First-principles data

## Al(N(CH3)2)(iPr-amd) adsorbed on Al-terminated Ni2Al3(10-11), iPr-amd: N,N'-diisopropylacetamidinate
rev-vdW-DF2 results
shortest Al-Al bond length at the adsorbate/surface interface: 2.52 Å
nearest surface Al distance from adsorbate C: 2.07 Å
nearest surface Al distance from adsorbate N: 2.03 Å
Al–C bond length in the adsorbate: 2.52 Å
longest intra-adsorbate C-C bond length: 1.53 Å
maximum Al-N bond length within the adsorbate: 1.98 Å